Simulation summary

When HfNi<sub>3</sub>B<sub>2</sub> [P6/mmm, no. 191] is calculated with r2SCAN meta-GGA, the modulus of elasticity in shear is 123 GPa and the Young's modulus is 315 GPa.

We ran r²SCAN+rVV10 on GdBrCl [R3m, no. 160] and found that its average volume per atom is 27.9 Å^3/atom.

When BeAlVSiO₆ [Pna2₁] is calculated with r²SCAN+U, the modulus of elasticity in shear is 152 GPa and the Young's modulus is 377 GPa.

We ran r²SCAN+U on MnAuF3 [P21/c] and found that its average volume per atom is 13.5 Å^3/atom.

When Lu<sub>3</sub>FeCo<sub>2</sub>C<sub>3</sub> [P-4m2, no. 115] (double counting: fixed, bands: r2scan, kelvin: 600) is calculated with r²SCAN+DMFT at 600 K with a fixed double counting, the proportion of states on the magnetic ions at the poorer edge of the DMFT band gap, defined as 0 if the gap is absent or set by a broad band is 0.00 %.

We ran r2SCAN meta-GGA on Sc<sub>2</sub>Mg<sub>3</sub>Co<sub>3</sub> [R-3m, no. 166] and found that its ΔH<sub>f</sub> is -0.14 eV/atom.

We ran r2SCAN meta-GGA on Ni<sub>2</sub>Pd<sub>3</sub>Cu [C2/m, no. 12] and found that its average volume per atom is 13.1 Å^3/atom.

We ran r2SCAN meta-GGA on Ba<sub>3</sub>Sc<sub>2</sub>V<sub>2</sub>As<sub>2</sub>O<sub>5</sub> [I4/mmm, no. 139] and found that its K<sub>0</sub> is 89 GPa.

We ran r2SCAN meta-GGA on Mo<sub>4</sub>Fe<sub>4</sub>GeSi<sub>3</sub> [Pm, no. 6] and found that its theoretical E<sub>gap</sub> is 0.00 eV.

We ran r²SCAN+rVV10 on CoSn<sub>3</sub>Sb<sub>3</sub> [P1, no. 1] and found that its net spin moment is 0.00 μB per atom.

When the (121) surface of Co4Rh [I4/m] is calculated with r2SCAN meta-GGA, the surface energy γ is 2.20 J m-2.

We ran r²SCANh on lead(II) arsenate (Pb<sub>3</sub>(AsO<sub>4</sub>)<sub>2</sub>) [C2/c, no. 15] and found that its net spin moment is 0.00 μB per atom.

We ran r²SCAN+D4 on antimony (Sb) [R-3m, no. 166] and found that its layer exfoliation energy is 19.9 meV/Å^2.

We ran r2SCAN meta-GGA on a (0001)-oriented surface of barium carbonate (BaCO<sub>3</sub>) [P-6c2, no. 188] (remark: may be polar) and found that its surface energy γ is 1.52 J m-2.

We ran a learned potential, on a structure that the potential relaxed and DFT didn't on TiHg<sub>4</sub> [I4/m, no. 87] and found that its volume after relaxation with a machine-learning interatomic potential instead of DFT is 20.20 Å^3/atom, its MLIP formation energy (MLIP-relaxed structure, no DFT relaxation) is 0.040 eV/atom and its machine-learned force field energy above the hull of competing phases (MLFF-optimised geometry, not optimised by DFT) is 117 meV per atom.

When antiperovskite MgNi<sub>3</sub>C is calculated with GGA-PBEsol, the net spin moment is 0.00 μB per atom.